DFT results

## bare α-Al2O3(0001), Cl atom (bonded to Si, and to Al of the surface; one of 2 alike) of intact adsorbed Si2Cl6, coverage 0.73 per nm²
r2SCAN ΔSCF on r2SCAN+rVV10 geometries results
remark: not checked against measurements; at best metastable, as a reacted form is lower
Cl 2p3/2 core-level shift (CLS) from the line of Cl bound to Si in gas-phase Si<sub>2</sub>Cl<sub>6</sub>: 0.16 eV
initial-state part of BE(Cl 2p3/2) − BE(2p3/2 of Si-bonded Cl in Si<sub>2</sub>Cl<sub>6</sub> gas): 1.15 eV
core-hole screening part of the Cl 2p3/2 CLS relative to Cl bonded to Si in an isolated Si<sub>2</sub>Cl<sub>6</sub> molecule: -0.99 eV

## a-SiO<sub>2</sub> (4.1 OH/nm²), Cl atom (in Cl3Si2; bonded to Si; one of 3 alike) of the adsorbed product of the step O-H* + (O)2Si(SiCl3)Cl* → (O)3Si(SiCl3)* + HCl (earlier: Si2Cl6 binds at O-H and loses Cl as HCl, then the grafted group loses Cl as HCl to another O-H; SiCl3 = trichlorosilyl), θ = 0.69 nm⁻²
HSE06 ΔSCF on r2SCAN+rVV10 geometries results
remark: not checked against measurements; one small patch, and a learned potential made the glass; the surface is metastable, as it has a lower form; the product may have lower forms
Cl 2p3/2 core-level shift (CLS) from the line of Cl bound to Si in gas-phase Si<sub>2</sub>Cl<sub>6</sub>: -0.55 eV

## bare Ru(0001), Cl atom (bonded to Hf, and to Ru of the surface; one of 3 alike) of intact adsorbed HfCl4, coverage 0.99 per nm²
RPBE ΔSCF on r2SCAN+rVV10 geometries results
remark: not checked against measurements
BE(Cl 2p3/2) + Φ(adsorbate-free surface) − BE(Cl 2p3/2, Cl bonded to Hf in HfCl<sub>4</sub> gas): -2.56 eV

## hydroxylated monoclinic HfO2(-111), with 2.3 terminal OH and 2.3 bridging OH per nm², Cl atom (in Cl2HHfO; bonded to Hf, and to Hf of the surface) of the adsorbed product of the step O-HfCl3* + H2O → O-HfCl2(OH)* + HCl (earlier: HfCl4 binds at O-H and loses Cl as HCl), coverage 0.76 per nm²
r2SCAN ΔSCF on r2SCAN+rVV10 geometries results
remark: not checked against measurements; the product may have lower forms
Cl 2p3/2 core-level shift (CLS) from the line of Cl bound to Hf in gas-phase HfCl<sub>4</sub>: -2.46 eV
initial-state part of BE(Cl 2p3/2) − BE(2p3/2 of Hf-bonded Cl in HfCl<sub>4</sub> gas): -1.29 eV
core-hole screening part of the Cl 2p3/2 CLS relative to Cl bonded to Hf in an isolated HfCl<sub>4</sub> molecule: -1.17 eV

## unpassivated silicon (100) in the p(2×2) tilted-dimer structure, Cl atom (bonded to Si, and to Si of the surface) of intact adsorbed Si2Cl6, θ = 0.85 nm⁻²
r2SCAN ΔSCF on r2SCAN+rVV10 geometries results
remark: not checked against measurements; at best metastable, as a reacted form is lower
Cl 2p3/2 core-level shift (CLS) from the line of Cl bound to Si in gas-phase Si<sub>2</sub>Cl<sub>6</sub>: -1.38 eV
initial-state part of BE(Cl 2p3/2) − BE(2p3/2 of Si-bonded Cl in Si<sub>2</sub>Cl<sub>6</sub> gas): 0.93 eV
core-hole screening part of the Cl 2p3/2 CLS relative to Cl bonded to Si in an isolated Si<sub>2</sub>Cl<sub>6</sub> molecule: -2.31 eV